Simulation summary

CaMg<sub>3</sub>O<sub>4</sub> [Cmmm, #65], holes
functional: r²SCAN + SOC
absolute Seebeck coefficient S(T = 600 K) at doping level N = 1e+18 cm⁻³: 736 μV K⁻¹
absolute Seebeck coefficient S(T = 600 K) at doping level N = 1e+19 cm⁻³: 539 μV K⁻¹
absolute Seebeck coefficient S(T = 600 K) at doping level N = 1e+20 cm⁻³: 346 μV K⁻¹
absolute Seebeck coefficient S(T = 600 K) at doping level N = 1e+21 cm⁻³: 184 μV K⁻¹

Sr<sub>2</sub>YTaO<sub>6</sub> [P2<sub>1</sub>/c, #14]
functional: DFT (r2SCAN)
root mean square displacement (RMSD) of Sr along the crystallographic a axis at 298 K: 0.085 angstrom
root mean square displacement (RMSD) of Sr along the crystallographic b axis at 298 K: 0.088 angstrom
rms thermal displacement of Sr atoms parallel to c at 298 K: 0.087 angstrom
root mean square displacement (RMSD) of Y along the crystallographic a axis at 298 K: 0.063 angstrom
root mean square displacement (RMSD) of Y along the crystallographic b axis at 298 K: 0.062 angstrom
rms thermal displacement of Y atoms parallel to c at 298 K: 0.064 angstrom

Mg<sub>4</sub>TiN<sub>4</sub> [P-1, #2]
functional: DFT (r2SCAN)
largest ω<sub>LO</sub> among the polar modes: 823 cm-1

In<sub>3</sub>AlN<sub>4</sub> [Cm, #8]
functional: DFT (r2SCAN)
elastic modulus c<sub>46</sub>: -3.0 GPa